Simulation summary

Q: What does r2SCAN on r2SCAN+rVV10 geometries give for intact adsorbed Al(NMe2)3 on adsorbate-free Ru (0001) facet (coverage 0.99 per nm²)?
A: The work function with the adsorbate is 3.24 eV.

Task: estimate the r2SCAN on r2SCAN+rVV10 geometries result for the adsorbed product of the step MoO2Cl2 → MoO2Cl* + Cl* on bare Rh(111) (coverage 1.01 per nm²) (remark: the product may have lower forms).
Answer: work function with the adsorbate 5.43 eV